Formula	Case	Theory	Remark	Result
amorphous indium-gallium oxide (1:5 In:Ga)	60 Ga atoms, pristine, quenched model 8	r2SCAN	such values missed their lab check; a learned potential made the glass	mean absolute C_Q(⁷¹Ga) (all sites) 16.6 MHz; mean absolute value of C_Q (eQV_zz/h) for ⁷¹Ga in the 34 GaO4 units 18.0 MHz; mean absolute value of C_Q (eQV_zz/h) for ⁷¹Ga in the 23 GaO5 units 14.6 MHz; mean absolute value of C_Q (eQV_zz/h) for ⁷¹Ga in the 3 GaO6 units 14.9 MHz
amorphous InGaZnO_x (In/Ga/Zn molar ratio 2/1/1)	18 Ga atoms, pristine, quenched model 8	r2SCAN	such values missed their lab check; a learned potential made the glass	mean absolute C_Q(⁷¹Ga) (all sites) 17.5 MHz; mean absolute value of C_Q (eQV_zz/h) for ⁷¹Ga in the 11 GaO4 units 18.4 MHz; mean absolute value of C_Q (eQV_zz/h) for ⁷¹Ga in the 7 GaO5 units 16.2 MHz